First-principles data

According to PBEsol, phosphorus at the commensurate interface between Cu(111) and the Ta-terminated (0001) surface of trigonal Ta₂N (0.72 nm² of interface per solute atom, surface cell ratio 13:9, relative rotation 13.9°, residual Ta₂N strain -1.2% / -1.2%) (remark: not checked against measurements; an idealized interface, with no sites tried inside the Ta2N) has an impurity segregation energy from substitutional solution in bulk copper, energetically most favourable site (negative if bound) of -0.87 eV.

According to a collision-limit estimate on ωB97M(2)//PBE0-D3(BJ), the gas-phase reaction InH2(OiPr) → InH2 + OiPr (remark: not checked against measurements) has an upper bound on log10(k∞/s⁻¹) at 200 °C of -19.5, an upper bound on log10(k∞/s⁻¹) at 300 °C of -12.9 and an upper bound on log10(k∞/s⁻¹) at 400 °C of -8.3.

According to r²SCAN+rVV10//rev-vdW-DF2, the reaction Ti(NH2)CpCl3* → Ti(HCl)Cp(NH)Cl2* on N/Ti-terminated TiN(100) (remark: the same calculation in rev-vdW-DF2 missed its lab check; no saddle, and the path may rise further; a reactant or product has no intact minimum) has an energy of the highest point on the proposed path relative to the adsorbed reactant of 2.69 eV.

At the DD-PBE0 level, amorphous indium gallium oxide (2:1 In:Ga) with one O replaced by N (O site whose first shell was In at 2.14, 2.16, 2.20 and 2.38 Å, electron chemical potential at the CBM, atomic chemical potentials set by ½N₂ and ½O₂) (remark: a learned potential made the glass; not checked against measurements, and a related check on crystals missed; one site in one model) shows a charged-state formation energy (q = +1) of 5.34 eV and a charged-state formation energy (q = -1) of 3.42 eV.

At the optB88-vdW//r²SCAN+rVV10 level, dichlorobis(cyclopentadienyl)hafnium adsorbed on a full inhibitor layer of acetylacetone (enol) (bound by Hacac → C5H7O2* + ½ H2; 2.7 per nm²) on clean copper (111) surface (1.48 nm² supercell) (remark: not checked against measurements; the inhibitors move aside, over an unknown barrier) shows an energy of molecular adsorption, with negative values meaning bound of -1.03 eV.

At the HSE06 level, a vacancy of S in free-standing monolayer MoSSe (Janus 2H) (remark: may be a broken-symmetry spin state; such sites, shapes and spins missed their lab check) shows a N_↑ − N_↓ (q = -1) of 1 μ_B.

According to r²SCAN+rVV10//rev-vdW-DF2, CH₃N(C)CH₃(a) → N(CH₃)₂(a) + C(a), NiAl(110), Al/Ni termination (remark: the same calculation in rev-vdW-DF2 missed its lab check) has an Ea from the adsorbed reactant of 1.01 eV.

According to transition-state theory with Eckart tunneling on ωB97M-V//ωB97X-D3(BJ), the gas-phase silylation AlH(CH3)2 + Si2H6 → Al(SiH3)(CH3)2 + SiH4 (remark: not checked against measurements) has a log10 of the per-collision reaction probability at 100 °C in the high-pressure limit of -15.1, a log10 of the per-collision reaction probability at 200 °C in the high-pressure limit of -13.0, a log10 of the per-collision reaction probability at 300 °C in the high-pressure limit of -11.6 and a log10 of the per-collision reaction probability at 400 °C in the high-pressure limit of -10.7.